Simulation summary

Cleavage through a sheet of La on Rh sites in the (111) plane of Rh (space group Fm-3m, no. 225) (La coverage 4.0 atoms nm⁻² or 1 per 4 primitive 1×1 cells, no net cell charge, cleavage through a 2.19 Å interlayer gap) was studied in r²SCAN (remark: this method missed its lab check; r2SCAN probably overstates the clean faces' magnetism), where its change in the relaxed work of separation per La atom (its segregation energy from the crystal to the new surface, negative if it embrittles) equals -3.06 eV and its relative change in the relaxed work of separation (from the pure crystal's) equals -43.2 %.